[HSE] monoclinic hafnium oxide, niobium-nitrogen pair (Nb_Hf–N_i), charge +1, spin 1/2, about C1 symmetry, nucleus: O with 4 Hf at 2.13 to 2.29 Å, 2.79 Å from the atom with the most spin (remark: this charge is never the stable one): isotropic hyperfine interaction with the oxygen-17 nucleus = -5.60 MHz, electron–nuclear dipolar coupling constant T for ¹⁷O (A∥ = A_iso + 2T) = -2.17 MHz, ¹⁷O quadrupolar coupling constant C_Q = -0.81 MHz, η = 0.55, site spin magnetisation (Voronoi-cell integration) = 0.012 electrons, N_s↑ − N_s↓ in the atom's PAW sphere = 0.001 electrons